DFT results

According to PBEsol, Sr2BiAsO2Te3 (space group #8) has a theoretical bandgap of 0.6 eV.

At the PBEsol+SOC level, H4CuO2F2 (space group #12) shows a theoretical bandgap of 0.5 eV.

According to LDA, iridium sesquiselenide (space group #166) has a theoretical bandgap of 0.0 eV.

At the HSE06 level, Sr2Ca2SbBiSe (space group #107) shows a theoretical bandgap of 1.2 eV.

When Al4SiO8 (mullite, Pbam) is measured, the band gap is 7.7 eV (single crystal, 2:1-mullite). At the HSE06 level, Al4SiO8 (space group #12) shows a theoretical bandgap of 6.7 eV.

At the HSE06+D3 level, C7H9NO2S (space group #1) shows a theoretical bandgap of 5.2 eV.

At the r2SCAN level, Ni2Pd2Au3In2 (space group #2) (P-1 configuration, 43% heteroatomic pairs) shows a theoretical bandgap of 0.0 eV.

According to HSE06, Mg2Cd3SSe4 (space group #44) has a theoretical bandgap of 2.4 eV.

According to HSE06, CaPdGa (space group #14) ((100) biaxial strain, ε∥ = +3%, ε⊥ = 0) has a theoretical bandgap of 0.0 eV.

According to r2SCAN, La4Au3Zn (space group #25) has a theoretical bandgap of 0.0 eV.

At the BEEF-vdW level, HfVSb (space group I4/mmm) (-0.5% biaxial strain in the (110) plane) shows a theoretical bandgap of 0.0 eV.

According to HSE06, Mn5Fe2Ni7 (space group #123) ((001) biaxial strain, ε∥ = +3.6%, ε⊥ = 0) has a theoretical bandgap of 0.0 eV.

At the SCAN level, Si2CSn (space group #25) shows a theoretical bandgap of 0.0 eV.

At the HSE06 level, ZrTi5AlP2 (space group #38) shows a theoretical bandgap of 0.0 eV.

According to HSE06, CuRh5Al9 (space group R3) (at 9 GPa) has a theoretical bandgap of 0.0 eV.

According to QSGW, InBPSb (space group P3m1) has a theoretical bandgap of 1.0 eV.